DFT results

* an O vacancy with added 2 F near the interface of amorphous HfO2 on amorphous SiO2, 5.5 Å into the amorphous SiO2 from interface 1: DFT-r2SCAN (remark: one site in one model; not checked against measurements) binding energy relative to 2 separated F interstitials 4.8 Å deep in amorphous SiO2 (positive for binding), with the Fermi level at the a-HfO2 VBM 7.57 eV, Eb (positive = bound) vs. 2 isolated interstitial F atoms 4.8 Å into a-SiO2, EF at midgap of a-HfO2 4.37 eV, binding energy relative to 2 separated F interstitials 4.8 Å deep in amorphous SiO2 (positive for binding), with the Fermi level at the a-HfO2 CBM -0.07 eV